Calculated properties

Calculations on an H atom (neighbours Zn at 1.60 Å (which has 3 O), In at 1.90 Å (5 O); nearest O at 2.59 and 2.61 Å) at an O vacancy holding two H (charge 0; as two H on metals; the missing O was bonded to 3 In and 1 Zn; nearest metals Zn at 1.9 Å, In at 2.2 Å, In at 2.2 Å, In at 2.3 Å and Zn at 3.0 Å) in amorphous InGaZnO4 with HSE06 on r2SCAN geometries (remark: such values missed their lab check, which had only other elements; a learned potential made the glass) yield a nuclear quadrupole coupling constant C_Q of ²H of 0.075 MHz and an EFG tensor asymmetry of 0.31.